Simulation summary

compound; symmetry; system; method; remark; result
4H-SiC; P63mc; C on Si's site next to O on C's site, 4H polytype, charge +1, spin 1/2, on the hexagonal site of C and the quasi-cubic site of Si, about Cs symmetry, nucleus: C with 3 C at 1.56 to 1.57 Å, part of the defect and with the most spin; r2SCAN on HSE06 geometries; in a test radical the isotropic part was over 25% off the all-electron value; "isotropic ¹³C hyperfine coupling a 161 MHz; axial ¹³C hyperfine coupling b (A∥ = a + 2b) 65.0 MHz"
C; Fd-3m; Co on C's site, charge 0, spin 1/2, about C2v symmetry, nucleus: C with 4 C at 1.51 to 1.55 Å, 2.62 Å from the atom with the most spin, mean of 4 alike; HSE06 hybrid DFT; -; "isotropic ¹³C hyperfine coupling a 10.5 MHz; axial ¹³C hyperfine coupling b (A∥ = a + 2b) 1.61 MHz; net spin on the atom (in its Voronoi cell) 0.012 electrons; net s spin on the atom (in its PAW sphere) 0.002 electrons; net p spin on the atom (in its PAW sphere) 0.006 electrons"